When MoOCl₄(ads) on Si₀.₅Ge₀.₅(100)-(2×1)-H, with two H per dimer, one on each atom (intact molecule, surface coverage 0.82 nm^-2) is calculated with r²SCAN+rVV10 (remark: the gap nearly closes, so it's sensitive to the cell and method; one random arrangement of the alloy), the shortest interfacial Mo-H bond, adsorbate Mo to substrate H is 2.25 Å, the largest Mo-Cl bond length change upon adsorption is 0.065 Å and the largest Mo-O bond length change upon adsorption is -0.001 Å.